compound & symmetry & system & theory & remark & defect formation energy [eV] \\
\hline
Pt$_3$TeS$_4$Se & - & neutral $\mathrm{Te_{Se}}$ defect in a sheet, 36 atoms per supercell, pure elements as reference & rev-vdW-DF2 & doubtful: it includes the strain energy of another functional's geometry & 0.45 \\
Zr2PbC & P63/mmc & neutral Pb vacancy, 32-atom cell, from the pure elements & r2SCAN+SOC & doubtful: it includes the strain energy of another functional's geometry & 2.01 \\
Ag$_5$Hg$_4$P$_8$Cl$_5$ & #12 & neutral $\mathrm{Cu_{i}}$ defect, 44 atoms per supercell, pure elements as reference & LDA & doubtful: it includes the strain energy of another functional's geometry & 0.63 \\
Ba2PtSi & R3m & neutral Pt-on-Si antisite, 28-atom cell, from the pure elements & r2SCAN+SOC & doubtful: it includes the strain energy of another functional's geometry & 0.00 \\
SnPt$_3$S$_3$Se$_5$ & #6 & neutral $\mathrm{Sn_{Pt}}$ defect (next to 3 S and 3 Se), 24 atoms per supercell, pure elements as reference & rVV10 & - & 0.12 \\
BaIr$_2$ & #212 & neutral $\mathrm{O_{i}}$ defect, 24-atom simulation cell, Ir-rich chemical potentials & MACE-MPA-0 (machine-learned potential) & - & -2.16 \\
ScHfGa$_6$ & #123 & neutral $\mathrm{V_{Sc}}$ defect, 32 atoms per supercell, pure elements as reference & SevenNet-l3i5 (machine-learned potential) & - & 2.13 \\
Ti5Pt4NiGe5 & Cm & neutral Ti vacancy (site 1 of 5), 45-atom cell, from the pure elements & r2SCAN & - & 4.24 \\
MgY$_2$Ga$_2$ & #127 & neutral $\mathrm{Y_{Ga}}$ defect, 30 atoms per supercell, pure elements as reference & SG4 & doubtful: it includes the strain energy of another functional's geometry & 2.26 \\
Nb$_7$Ru & #139 & neutral $\mathrm{V_{Nb}}$ defect (site 1 of 3), 32-atom simulation cell, Nb-rich chemical potentials & r2SCAN & - & 2.38 \\
Hf$_2$TiMo$_3$N$_6$ & #1 & neutral $\mathrm{V_{Mo}}$ defect (site 3 of 3), 36 atoms per supercell, pure elements as reference & r2SCAN & - & 0.66 \\
La$_6$SnSb & #123 & neutral $\mathrm{V_{Sb}}$ defect, 32 atoms per supercell, pure elements as reference & HSE06 & doubtful: it includes the strain energy of another functional's geometry & 4.24 \\
TiV$_2$Mn & #71 & neutral vanadium-on-Mn antisite, 36 atoms per supercell, pure elements as reference & r2SCAN+rVV10 & - & 0.73 \\
RbZn$_2$BO$_3$Br$_2$ & #155 & neutral $\mathrm{V_{Br}}$ defect, 36 atoms per supercell, pure elements as reference & r2SCAN & - & 3.89 \\
CaIrGa3 & I4mm & neutral Ga vacancy (8-fold site), 25-atom cell, from the pure elements & OFR2 & doubtful: it includes the strain energy of another functional's geometry & 1.97 \\
Cd$_3$Hg$_3$SeTe$_5$ & #1 & neutral $\mathrm{V_{Cd}}$ defect (site 3 of 3), 24 atoms per supercell, pure elements as reference & PBEsol+D3 & - & 1.85 \\